Simulation summary

At the HSE06 level, Cs₂WO₂F₄(010) (#12) (12.3 Å thick film) shows a surface energy per unit area of 0.17 J m-2. At the LDA level, SrPd₄Si₂(001) (#136) (9.4 Å thick film) (remark: doubtful: it includes the strain energy of another functional's geometry) shows a surface energy per unit area of 1.66 J m-2. At the PET-OMat-S (machine-learned potential) level, RhCo₅Ni₂(100) (#59) (10.1 Å thick film) shows a surface energy per unit area of 2.04 J m-2. According to optPBE-vdW, Sc₄Pt₂AgZn(112̄0) (#166) (11.6 Å thick film) (remark: doubtful: it includes the strain energy of another functional's geometry) has a surface energy per unit area of 1.25 J m-2. At the r2SCAN level, Ti₂Ru₃Sb₂(112̄0) (#160) (6.5 Å thick film) shows a surface energy per unit area of 1.82 J m-2. According to MACE-MPA-0 (machine-learned potential), NaCl-type PuSb(110) (10.9 Å thick film) has a surface energy per unit area of 0.99 J m-2. At the PET-MAD-S 1.6 (machine-learned potential) level, V₅Ir(100) (#65) (6.4 Å thick film) shows a surface energy per unit area of 2.84 J m-2. At the AM05 level, the (010) surface of Mg2AgInS4 (Cm) (10.1 Å film) (remark: doubtful: it includes the strain energy of another functional's geometry) shows a surface energy per unit area of 0.45 J m-2.